DFT results

| crystal | symmetry | case | functional | remark | ¹³C hyperfine tensor eigenvalue with the smallest absolute value [MHz] | middle principal component of the carbon-13 HFC tensor (ordered by magnitude) [MHz] | largest-magnitude principal value of the ¹³C hyperfine tensor [MHz] | core-polarization contribution to the ¹³C isotropic hyperfine coupling constant [MHz] |
|---|---|---|---|---|---|---|---|---|
| 4H-silicon carbide | P6₃mc | O-O pair (O_C–O_C), 4H polytype, charge +1, spin 1/2, on the hexagonal site of C and the hexagonal site of C, about C1 symmetry, nucleus: C with 4 Si at 1.85 to 1.90 Å, 4.93 Å from the atom with the most spin | HSE06 | this charge is never the stable one | 18.7 | 19.0 | 21.9 | -0.42 |